Simulation summary

| formula | space group | method | branch-point energy relative to the valence band maximum [eV] |
|---|---|---|---|
| InSbO₂F₄ | P2/c, #13 | an estimate of the branch point (r²SCAN+rVV10) | 2.65 |